PET-MAD-S 1.6 (machine-learned potential) gives the Sn₂ZnBeAs₄ (100) surface [#121] (slab thickness = 8.7 Å) a surface energy of 0.99 J/m².
PBEsol predicts that the (110) surface of Fe5PtPd3Ni [P4mm] (3.7 Å film) has a surface energy of 2.26 J/m².
HSE06 gives the (110) surface of YTaIr2Sb2 [Pmn21] (12.0 Å film) (remark: doubtful: it includes the strain energy of another functional's geometry) a surface energy of 1.92 J/m².
r2SCAN predicts that the (010) surface of Sr2HfTe4 [Pbam] (13.1 Å film) has a surface energy of 0.50 J/m².
PBEsol gives the (101) surface of BaIr2As2 [I4/mmm] (15.4 Å film) a surface energy of 0.97 J/m².
r2SCAN predicts that the (110) surface of CsNa2Bi [Fm-3m] (8.6 Å film) has a surface energy of 0.31 J/m².
HSE12s gives the Pt₂YBaP₂ (112̄0) surface [#164] (slab thickness = 6.2 Å) (remark: doubtful: it includes the strain energy of another functional's geometry) a surface energy of 1.19 J/m².
HISS+SOC gives the ZnAuLaCa (110) surface [#216] (slab thickness = 10.3 Å) (remark: doubtful: it includes the strain energy of another functional's geometry) a surface energy of 0.79 J/m².
PBEsol gives the Ag₂CaLi₂P₂ (101̄1) surface [#166] (slab thickness = 7.3 Å) a surface energy of 1.04 J/m².
r²SCAN-L predicts that the GaRuMg₂ (101̄0) surface [#194] (slab thickness = 11.2 Å) (remark: doubtful: it includes the strain energy of another functional's geometry) has a surface energy of 1.51 J/m².
PBEsol gives the LaSF (112̄0) surface [#187] (slab thickness = 4.1 Å) a surface energy of 0.57 J/m².
r²SCAN+rVV10 gives the HgCd₄S₄Te (010) surface [#8] (slab thickness = 8.4 Å) (remark: doubtful: it includes the strain energy of another functional's geometry) a surface energy of 0.46 J/m².